Simulation summary

crystal & space group & system & theory & result \\
\hline
Zn2STe & P3m1 & +2.25% shear strain between [1-100] and [11-20] & Stillinger-Weber (force field) & elastic strain energy 1.635 meV per atom; shearing stress 0.957 GPa \\
iron monoantimonide & #63 & biaxially strained by -0.8% in the (001) plane & SevenNet-l3i5 (machine-learned potential) & elastic strain energy 0.913 meV per atom; average in-plane stress (σ$_{xx}$ + σ$_{yy}$)/2 (tensile > 0) -1.043 GPa \\
Mn2AlSb & P21 & -1.6% biaxial strain in the (100) plane & PET-OMat-S (machine-learned potential) & elastic strain energy 4.882 meV per atom; average in-plane stress (σ$_{xx}$ + σ$_{yy}$)/2 (tensile > 0) -3.200 GPa \\
LiBr & P63/mmc & -3% biaxial strain in the (10-10) plane & PBE+D2 & elastic strain energy 10.60 meV per atom; average in-plane stress (σ$_{xx}$ + σ$_{yy}$)/2 (tensile > 0) -3.013 GPa \\
GeMg$_{2}$O$_{6}$Si & #8 & shear strain of +1.12% between the [010] and [100] directions & rigid-ion Morse (force field) & elastic strain energy -10.43 meV per atom; shearing stress 1.328 GPa \\
Ge$_{2}$Si$_{2}$TiV & #5 & shear strain of +1.2% between the [010] and [100] directions & PET-MAD-S 1.6 (machine-learned potential) & elastic strain energy 0.689 meV per atom; shearing stress 1.309 GPa \\
ordered Sn$_{1.5}$Ge$_{1.5}$N$_{4}$ & #146 & biaxially strained by -0.8% in the (0001) plane & PBEsol & elastic strain energy 1.464 meV per atom; average in-plane stress (σ$_{xx}$ + σ$_{yy}$)/2 (tensile > 0) -2.019 GPa \\
Li$_{2}$S$_{4}$SnSr & #121 & uniaxially strained by +1.2% along [100] & CHGNet 0.3.0 (machine-learned potential) & elastic strain energy 0.338 meV per atom; uniaxial stress (tension positive) 0.385 GPa \\
chalcopyrite AISe & #122 & biaxially strained by +1% in the (001) plane & PBEsol & elastic strain energy 0.699 meV per atom; average in-plane stress (σ$_{xx}$ + σ$_{yy}$)/2 (tensile > 0) 0.409 GPa \\
delafossite ScCuO2 & R-3m & +2.25% shear strain between [11-20] and [1-100] & CHGNet 0.3.0 (machine-learned potential) & elastic strain energy 0.852 meV per atom; shearing stress 0.948 GPa \\
ordered Ge$_{0.25}$Si$_{0.75}$ & #160 & biaxially strained by -2% in the (0001) plane & PET-OMat-S (machine-learned potential) & elastic strain energy 10.58 meV per atom; average in-plane stress (σ$_{xx}$ + σ$_{yy}$)/2 (tensile > 0) -4.131 GPa \\
15R-zinc monosulfide & - & shear strain of +3.38% between the [1-100] and [0001] directions & PET-OMat-S (machine-learned potential) & elastic strain energy 2.199 meV per atom; shearing stress 1.016 GPa \\